Simulation summary

[r²SCAN] Chevrel-phase KMo6S8: D_calc = 4.90 g/cm3, E_hull (compound itself excluded from the hull) = 29 meV/atom, cohesive energy = 4.77 eV atom⁻¹, density of states at the Fermi level = 0.52 per eV per atom
[r²SCAN] BaBe2B2O6 (P4_2/nmc): D_calc = 4.09 g/cm3, E_hull (compound itself excluded from the hull) = 126 meV/atom, cohesive energy = 6.38 eV atom⁻¹
[r²SCAN+U] CsFePdF6 (Pmmm): D_calc = 4.68 g/cm3, E_hull (compound itself excluded from the hull) = 84 meV/atom [observed: CsFePdF6 (cubic, Fd-3m): density = 4.51 g/cm³ (X-ray)]
[r²SCAN] LaV2Si2C (P4/mmm): D_calc = 5.48 g/cm3, E_hull (compound itself excluded from the hull) = 24 meV/atom, cohesive energy = 5.71 eV atom⁻¹, density of states at the Fermi level = 0.41 per eV per atom